Within r²SCAN+U, CoAl2O4 in Fd-3m is found to have a formation energy of -2.83 eV per atom. Experimentally, it has a formation enthalpy of -1947 kJ/mol (298 K).